alpha-Al2O3 [R-3c], Cr on Al's site, charge 0, spin 3/2, about C3 symmetry, nucleus: Al with 6 O at 1.85 to 1.98 Å, 3.53 Å from the atom with the most spin, mean of 3 alike / DD-PBE0 on HSE06 geometries (remark: the isotropic part lacks core polarization) / ²⁷Al isotropic hyperfine coupling constant: 2.05 MHz / ²⁷Al dipolar hyperfine coupling b (A_∥ = a_iso + 2b): 0.58 MHz